First-principles data

At the PBEsol level, tetragonal RuZr₂BaGe in P4/nmm, tetragonal shows a net magnetic moment μ of 0.0 μB per atom.

According to r2SCAN+rVV10, monoclinic CdAg₂GeTeSe₃ in Cm, monoclinic has a net magnetic moment μ of 0.0 μB per atom.

At the r2SCAN+U level, hexagonal CoBaGeO₄ in P6₃, hexagonal (remark: the magnetic order is undecided) shows a net magnetic moment μ of 0.0 μB per atom.

According to r²SCAN, triclinic Nb₈SnSr₃O₂₄ in P1̄, triclinic has a net magnetic moment μ of 0.0 μB per atom.

At the r²SCAN level, trigonal Al₂Ca₂Ge₂Te in P3m1, trigonal shows a net magnetic moment μ of 0.0 μB per atom.

According to r²SCAN, rhombohedral Ga₄ZnPt₄Si₃ in R3m, rhombohedral has a net magnetic moment μ of 0.0 μB per atom.

At the r²SCAN level, monoclinic Ta₄Zr₃Y₄C₈ in C2/m, monoclinic (remark: the magnetic order is undecided) shows a net magnetic moment μ of 0.1 μB per atom.

At the r2SCAN+rVV10 level, monoclinic ZnN₄H₈Cl₂ in C2/m, monoclinic shows a net magnetic moment μ of 0.0 μB per atom.

According to r2SCAN+U, Bi2Mg8O11 in Aem2 has a net magnetic moment μ of 0.0 μB per atom.

According to HSE06, TaSi4N7 in P63mc has a net magnetic moment μ of 0.0 μB per atom.

At the r²SCAN level, rhombohedral Zn₈Pd₂₄RhY₆Ba₆ in R3m, rhombohedral shows a net magnetic moment μ of 0.0 μB per atom.

At the r²SCAN level, cubic Bi₂Pd in Fm3̄m, cubic shows a net magnetic moment μ of 0.0 μB per atom.

At the r2SCAN+rVV10 level, rhombohedral Eu₂La in R3̄m, rhombohedral shows a net magnetic moment μ of 0.0 μB per atom.

At the r²SCAN level, KNaTiGeO5 in Cmme shows a net magnetic moment μ of 0.0 μB per atom.

At the r²SCAN level, rhombohedral VZnLiO₄ in R3, rhombohedral shows a net magnetic moment μ of 0.0 μB per atom.

At the r²SCAN level, orthorhombic MgSr₂Sb₂ in Cmc2₁, orthorhombic shows a net magnetic moment μ of 0.0 μB per atom.

According to r2SCAN+rVV10, orthorhombic HfIn₂O₃ in Pnma, orthorhombic has a net magnetic moment μ of 0.0 μB per atom.

At the r2SCAN+U level, monoclinic Li₂Ni₂S₃O₁₂ in Cc, monoclinic shows a net magnetic moment μ of 0.0 μB per atom.

At the r²SCAN level, orthorhombic NiPa in Cmcm, orthorhombic shows a net magnetic moment μ of 0.0 μB per atom.

According to r2SCAN+U+rVV10, orthorhombic VF₄ in Pmna, orthorhombic has a net magnetic moment μ of 0.0 μB per atom.

According to r²SCAN, monoclinic Sn₂Ca₅As₆ in C2/m, monoclinic has a net magnetic moment μ of 0.0 μB per atom.

According to r2SCAN+rVV10, tetragonal Al₃CuPN₅ in I4̄2m, tetragonal has a net magnetic moment μ of 0.0 μB per atom.

At the r²SCAN level, Y11Hf16N28 in R-3m shows a net magnetic moment μ of 0.0 μB per atom.

At the optB86b-vdW level, hexagonal SiTe in P6₃mc, hexagonal shows a net magnetic moment μ of 0.0 μB per atom.

According to HSE06, orthorhombic Ba₂As₂O₇ in Pnma, orthorhombic has a net magnetic moment μ of 0.0 μB per atom.

According to r²SCAN, hexagonal ScN in P6₃/mmc, hexagonal has a net magnetic moment μ of 0.0 μB per atom.

At the r2SCAN+U level, triclinic Mg₄CuO₅ in P1̄, triclinic shows a net magnetic moment μ of 0.0 μB per atom.

According to r2SCAN+U, PbNi19O20 in P4/nmm has a net magnetic moment μ of 0.0 μB per atom.

According to r²SCAN, rhombohedral Be₄HfC₃ in R3̄m, rhombohedral has a net magnetic moment μ of 0.0 μB per atom.

At the r²SCAN level, monoclinic Ga₂NiMn in C2/m, monoclinic shows a net magnetic moment μ of 0.0 μB per atom.

According to r2SCAN+rVV10, triclinic SnTh₄Y₂Se₁₂ in P1̄, triclinic has a net magnetic moment μ of 0.0 μB per atom.

At the r²SCAN level, monoclinic Zn₂SiS₄ in C2, monoclinic shows a net magnetic moment μ of 0.0 μB per atom.